DFT results

Crystal	Space group	System	Theory	Remark	Electron affinity [eV]
Sn2Pt2SSe7	Cm	2D sheet, 2-layer stack	DFT-HSE06	doubtful	4.54
SrO2	Immm	(010) surface, 10.9 Å film	r2SCAN+rVV10	-	2.10
Al2SbBi(110) surface	I-42d	film thickness 8.8 Å	DFT-HSE06	-	3.84
YPSe4	-	sheet	HISS+SOC	-	4.23